InAl₂NAsP [Pc, #7], superlattice with a 2 + 2 repeat; EV93 (remark: doubtful: so small a gap may close between the k-points); calculated VBM–CBM gap: 0.05 eV
RbAlBiH [R3m, #160]; DD-r²SCANH; calculated VBM–CBM gap: 1.48 eV
Cd3Zn3S2Te4 [Pm]; PBE0@PBE; calculated VBM–CBM gap: 1.72 eV
ScInNb₂O₈ [P2, #3], superlattice with a 1 + 1 repeat; WC; calculated VBM–CBM gap: 2.19 eV
HfGeO4 [I41/a]; MS2; calculated VBM–CBM gap: 4.66 eV
Nb₂CoIrSi₂ [P4̄m2, #115], superlattice with a 1 + 1 repeat; N12-SX; calculated VBM–CBM gap: 1.05 eV
Ca₂CuZn₄Ge₃ [P4̄m2, #115]; MVS; calculated VBM–CBM gap: 0.00 eV
VMo₂Si₃C₆ [P3m1, #156]; HSE06; calculated VBM–CBM gap: 0.00 eV
Zr₄Co₃Ga [P4/mmm, #123]; SOGGA11; calculated VBM–CBM gap: 0.00 eV
Sc₂ZrO [P6₃/mmc, #194]; TM; calculated VBM–CBM gap: 0.00 eV
NbMo₂ [P3̄m1, #164]; OFR2; calculated VBM–CBM gap: 0.00 eV
Ta₆FeRu [Amm2, #38], superlattice with a 1 + 1 repeat; HSE06; calculated VBM–CBM gap: 0.00 eV
RbScS₂ [R3m, #160]; HSE06; calculated VBM–CBM gap: 2.92 eV
Hf₂Zr₂C₃S [Cmm2, #35], superlattice with a 2 + 2 repeat; LDA; calculated VBM–CBM gap: 0.00 eV
Cs₂Tl₂NiPdSe₄ [Pmn2₁, #31], superlattice with a 2 + 2 repeat; r²SCAN-L; calculated VBM–CBM gap: 0.40 eV
Ca₂Al₂Ga₂SnGe [Cmmm, #65], superlattice with a 1 + 1 repeat; HSE06; calculated VBM–CBM gap: 0.00 eV
TaNbS₄ [P6̄m2, #187], superlattice with a 3 + 3 repeat; HSE06+D3(BJ); calculated VBM–CBM gap: 0.00 eV
InAl₂GaP₂Sb₂ [P1, #1]; r²SCAN+D3(BJ); calculated VBM–CBM gap: 1.41 eV
AgPSe [Pnma, #62]; HSE06; calculated VBM–CBM gap: 0.00 eV
Hf₂ZrTaW₄Si₄ [Amm2, #38], superlattice with a 1 + 1 repeat; HSE06; calculated VBM–CBM gap: 0.00 eV
Cs₃RbK₂Bi₂ [P3m1, #156]; HSE12s; calculated VBM–CBM gap: 0.38 eV
MgNbFeCo [P4/mmm, #123], superlattice with a 2 + 2 repeat; LDA; calculated VBM–CBM gap: 0.00 eV
Y₂RuZnB [P4/mmm, #123]; WC; calculated VBM–CBM gap: 0.00 eV
Cs₂SnGeCl₂Br₄ [Cm, #8], superlattice with a 2 + 2 repeat; HSE06 (remark: doubtful: the result may owe much to the strain of another method's geometry); calculated VBM–CBM gap: 1.35 eV